Compound; Case; Functional; Remark; ²⁹Si isotropic hyperfine coupling constant [MHz]; ²⁹Si anisotropic hyperfine parameter b (with A∥ = a + 2b) [MHz]
c-Si; Hᵢ center, charge 0, spin 1/2, about D3d symmetry, nucleus: Si with 4 Si at 2.35 to 2.36 Å, 4.15 Å from the atom with the most spin, mean of 6 alike; HSE; "this charge is never the stable one; probably depends on the cell's size; the isotropic part lacks core polarization"; -6.57; -0.06
4H-CSi; O_C–Fᵢ pair, 4H polytype, charge 0, spin 1/2, on the quasi-cubic site of C, about Cs symmetry, nucleus: Si with 4 C at 1.88 to 1.89 Å, 5.0 Å from the atom with the most spin, mean of 2 alike; r2SCAN on HSE06 geometries; the isotropic part lacks core polarization; -24.6; -0.90